PBEsol ΔSCF on r2SCAN+rVV10 geometries run on bare TiN(100), W atom (in C10H24N3W; bonded to 3 N, and to N of the surface) of the adsorbed product of the step W(NtBu)2(NMe2)2 → W(NtBu)2(NMe2)* + NMe2*, coverage 0.86 per nm² (remark: not checked against measurements; the product may have lower forms; less sure for a transition metal in a compound) finished: core-level W 4f7/2 binding-energy shift (relative to W bonded to 4 N in gaseous W(NtBu)2(NMe2)2, after adding the adsorbate-free surface's work function) = -2.57 eV
PBEsol ΔSCF on r2SCAN+rVV10 geometries run on bare, distorted (100) surface of cubic TaN, W atom (in C12H30N4W; bonded to 4 N, and to N of the surface) of reacted W(NtBu)2(NMe2)2 (split into C10H24N3W (on N and Ta) and C2H6N (on Ta)), coverage 0.65 per nm² (remark: not checked against measurements; the thin slab distorts; the surface is metastable, as it has a lower form; the slab is probably too thin, so it may be 0.4 eV off; other products may be lower; less sure for a transition metal in a compound) finished: core-level W 4f7/2 binding-energy shift (relative to W bonded to 4 N in gaseous W(NtBu)2(NMe2)2, after adding the adsorbate-free surface's work function) = -1.97 eV